Formula  System  Functional  Remark  C_Q(¹⁷O) [MHz]
amorphous InGaZnO4 of low density (5.53 g/cm³)  O atom (bonded to 1 In, 1 Ga and 1 Zn at 1.81 to 2.15 Å), defect-free, quenched sample 7  LAK on r2SCAN geometries  such values missed their lab check; a learned potential made the glass; the sign means little, as η is near 1  -4.13